Simulation summary

MoNbS2Se2 (space group No. 187) | GGA-PBE | density of states at the Fermi level: 0.501 states/eV per atom
Ga2TeS (space group No. 187), under biaxial strain of +1.5% in the (0001) plane | PBE+D3(BJ) (remark: doubtful: differences from other cells or methods may come from unequal k-meshes, smearings or other settings) | lowest zone-centre optic mode frequency (negative when imaginary): 22.41 cm^-1
MnFeCo (space group I4mm) | WC | mean density of states in a window of roughly ±0.2 eV centred on EF: 1.190 states/eV per atom | average vF: 2.793 10⁵ m/s | spin polarization around the Fermi energy: 30.74 % | highest spin magnetic moment among all atomic sites: 2.249 μB
hexagonal cadmium selenide | GGA-PBEsol | lowest zone-centre optic mode frequency (negative when imaginary): 29.84 cm^-1
GaSc4N5 (space group I4/m) | r²SCAN | volume per atom: 11.1 Å³/atom
lithium metathioborate (space group No. 156), ε = +2% along [0001], all other strain components zero | SevenNet-l3i5 (machine-learned potential) | energy difference ΔE with respect to the unstrained lattice: 2.566 meV atom⁻¹ | σ (uniaxial, tension positive): 2.688 GPa
CuAu-ordered GaAlN2 (space group P-4m2) | GGA-PBE | volume per atom: 11.2 Å³/atom
YSc2In3N6 (space group No. 99), ordered P4mm structure with 40% unlike-atom pairs | GGA-PBEsol | volume per atom: 12.4 Å³/atom
PbZn2I6 (space group No. 160) | MACE-MPA-0+D3(BJ) (machine-learned potential) | formation energy from the elements: -0.83 eV per atom
Eu2V2O5 (space group Ima2) | PBE+U | volume per atom: 14.2 Å³/atom
GeSi3 (space group No. 160) | GGA-PBEsol | a-axis lattice constant: 3.879 Å | unit-cell edge length c: 19.00 Å | theoretical density: 3.156 g/cm3 | mean NN distance: 2.362 Å
Cu2GaAlO4 (space group No. 164), at the lattice parameters of Cu2InAlO4 | GGA-PBE | theoretical lowest direct band-gap energy E_dir: 1.346 eV